First-principles data

PBEsol predicts that Cs2HgS2 (P21/c) has a cell length a of 4.523 angstrom, a b-axis lattice constant of 10.10 angstrom and a c-axis length of 7.918 angstrom.